First-principles data

With DFT-r2SCAN, we obtain for amorphous Cu50Zr50 (without spin, neighbours within 0.45 Å of the summed covalent radii) (remark: a learned potential made the glass) a mean Cu-Cu distance of 2.60 Å, a mean Cu-Zr distance of 2.89 Å and a mean Zr-Zr distance of 3.31 Å.